DFT results

We ran r2SCAN on monoclinic As$_{2}$GeSr$_{2}$ (P2$_{1}$/c) and found that its average bond length from Sr to its 7 closest atoms is 3.274 Å. We ran r2SCAN on Ba2SrInGaSn2 (P1) and found that its average bond length from Sr to its 7 closest atoms is 3.644 Å. When monoclinic AlNbO$_{5}$Sr (C2/c) is calculated with HSE06, the average bond length from Sr to its 7 closest atoms is 2.582 Å. When monoclinic Ag$_{2}$LaSr$_{3}$Zn$_{2}$ (Cm) is calculated with PBEsol, the average bond length from Sr to its 7 closest atoms is 3.298 Å and the average bond length from La to its 7 closest atoms is 3.252 Å.